First-principles data

According to r²SCAN, sodium fluoroborate in I4<sub>1</sub>/a, No. 88 has a crystallographic density D<sub>x</sub> of 2.85 g/cm3 and an E<sub>coh</sub> of 4.96 eV/atom. Experimentally, NaBF4 (orthorhombic, Cmcm) has a density of 2.47 g/cm³.
According to HSE, CsLuS2 in P63/mmc has a calculated minimum direct band gap of 3.89 eV.
At the r²SCAN+rVV10 level, LiAlF4 in C2/c shows a cell volume per atom of 11 Å³/atom.
At the r²SCAN+rVV10 level, indium monotelluride in C2/m, No. 12 shows a crystallographic density D<sub>x</sub> of 6.25 g/cm3 and an E<sub>coh</sub> of 2.98 eV/atom. Experiment gives InTe (I4/mcm) a density of 6.29 g/cm³ (298 K).
At the Boltzmann equation in PET-MAD, on a structure that the potential relaxed and DFT didn't level, Be1 Br1 Cl3 Li2 in R-3, No. 148 (temperature: 300) shows a Tr(κ<sub>L</sub>)/3 at 300 K (BTE, ML interatomic potential) of 0.44 W/mK, a highest principal lattice thermal conductivity at 300 K from the Peierls–Boltzmann equation with a machine-learned force field of 0.52 W/mK, a MLIP-BTE phonon thermal conductivity at 300 K, minimised over all directions of 0.39 W/mK, a ratio of largest to smallest principal lattice thermal conductivity at 300 K from the phonon Boltzmann equation with a machine-learnt potential of 1.33, a direction-averaged LTC in the isotopically pure limit at 300 K (MLP-based phonon BTE) of 0.44 W/mK and an average phonon linewidth-to-frequency ratio at 300 K from the Boltzmann transport equation with a machine-learned interatomic potential of 7.3 %.
According to r²SCAN, gallium(III) oxide in P1, No. 1 has a calculated band-gap energy of 2.9 eV. Measurements on Ga2O3 (C2/m) find a band gap of 4.9 eV (bulk).
At the r²SCAN level, Bi4 Th3 in I-43d, No. 220 shows a cell volume per atom of 32 Å³/atom.
At the r²SCAN+rVV10 level, Na2TlAlTe4 in I-42m shows a cell volume per atom of 30 Å³/atom.
At the r²SCAN+rVV10 with independent particles and r²SCAN+rVV10's gap, where absorption reaches 1 per μm level, MgCd3Se4 in P-43m shows an E(α = 1 μm⁻¹) of 1.59 eV.
At the r²SCAN level, NaW2O6 in Fm-3m shows a cell volume per atom of 13 Å³/atom.
At the r²SCAN level, Ru2 Sc1 Si2 in Pbcm, No. 57 shows a crystallographic density D<sub>x</sub> of 6.89 g/cm3, a decomposition energy (negative if stable) of 14 meV per atom, an E<sub>coh</sub> of 6.05 eV/atom and a N(E<sub>F</sub>) of 0.11 per eV per atom.
According to r²SCAN, B2 Mg3 O4 Ti2 in R-3m, No. 166 has a net spin moment of 0.0 μB per atom.
According to GW (G0W0 from r²SCAN), zinc tungstate in P2/c, No. 13 has a calculated band-gap energy of 4.6 eV.
According to r²SCAN+D4, Mo1 Te8 W3 in P-6m2, No. 187 has a cell volume per atom of 26 Å³/atom.
At the r²SCAN level, C1 Sc1 Te1 Zr2 in Cmcm, No. 63 shows a cell volume per atom of 19 Å³/atom.
According to r²SCAN, for the best-conducting or the mean polarisation, In3 Mg1 Sr1 in I-4m2, No. 119 (remark: above a zero of ε1 at 1.04 eV that is too damped to count) has a lowest plasmon excitation energy (polarization-averaged or polarized along the best-conducting direction) of 11.06 eV.
At the r²SCAN+rVV10, for the best-conducting or the mean polarisation level, Ca2InN in Cmcm (wavelength: 633, thickness: 10) (remark: above a zero of ε1 at 0.43 eV that is too damped to count) shows a lowest plasmon excitation energy (polarization-averaged or polarized along the best-conducting direction) of 11.19 eV.
According to r²SCAN, Br2 Nb1 S2 in P-1, No. 2 has a high-frequency dielectric constant ε<sub>∞</sub> (r2SCAN) of 5.29.
According to r²SCAN, Cd1 Li1 Mg1 in Pnma, No. 62 has a cell volume per atom of 20 Å³/atom.
At the HSE level, Na2(BF4)(BH4) in P-42m shows a calculated minimum direct band gap of 7.57 eV.
At the GGA-PBEsol level, rubidium metaborate in Fd-3m, No. 227 shows an ε(0) of 14.
According to r²SCAN+rVV10, molybdenite (molybdenum disulphide) in P6<sub>3</sub>/mmc, No. 194 has a lowest optic-mode frequency ω<sub>opt</sub>,min of 25 cm-1 and a highest phonon frequency at Γ with the non-analytical term correction of 475 cm-1.
According to r²SCAN, Ba1 Pd2 Si2 in P4/nmm, No. 129 has a cell volume per atom of 21 Å³/atom.
According to r²SCAN, Al3 Nb1 O6 in R3m, No. 160 (temperature: 300, grain: 20) has a max. principal κ<sub>L</sub> (300 K, BTE, r2SCAN) of 19.99 W/mK, a worst-direction phonon thermal conductivity k<sub>ph</sub> at 300 K (Boltzmann transport, r2SCAN) of 12.61 W/mK, a max/min LTC anisotropy at 300 K (DFT-r2SCAN + BTE) of 1.58, a lattice contribution to the thermal conductivity at 300 K (directional average, single isotope per element, r2SCAN + BTE) of 17.55 W/mK, a r2SCAN Boltzmann-equation mean phonon linewidth relative to frequency at 300 K of 1.7 % and a ratio of coherence conductivity κ<sub>c</sub> to total lattice thermal conductivity κ<sub>L</sub> at 300 K (BTE with the r2SCAN functional) of 3 %.
According to isotropic Eliashberg theory in PBEsol, La1 Th2 in P-3m1, No. 164 has a superconducting transition temperature from isotropic Eliashberg theory of 6.3 K.
According to r²SCAN+rVV10, Cs1 H2 Mg2 Sb1 in P-3m1, No. 164 has a net spin moment of 0.0 μB per atom.
At the r²SCAN+rVV10 level, As2 Cl8 O3 Te2 in I4<sub>1</sub>/amd, No. 141 shows a crystallographic density D<sub>x</sub> of 3.11 g/cm3, a decomposition energy (negative if stable) of 35 meV per atom and an E<sub>coh</sub> of 2.95 eV/atom.
According to r²SCAN, Gd1 H2 Rh1 Sn1 in P6<sub>3</sub>/mmc, No. 194 has a net spin moment of 1.5 μB per atom.
At the r²SCAN level, Ca1 Pd2 Si2 in I4/mmm, No. 139 shows a net spin moment of 0.0 μB per atom.
According to r²SCAN, Ca4In2N in Cmmm has a crystallographic density D<sub>x</sub> of 3.86 g/cm3, a decomposition energy (negative if stable) of -33 meV per atom, an E<sub>coh</sub> of 3.35 eV/atom and a N(E<sub>F</sub>) of 0.30 per eV per atom. When Ca4In2N (tetragonal) is measured, the density is 3.82 g/cm³ (X-ray density from lattice parameters).
According to r²SCAN, B1 Be1 in P2<sub>1</sub>3, No. 198 has a formation energy of 0.8 eV/atom.
According to r²SCAN, Cs2 Hg1 O2 in I4/mmm, No. 139 has an ε(0) of 8.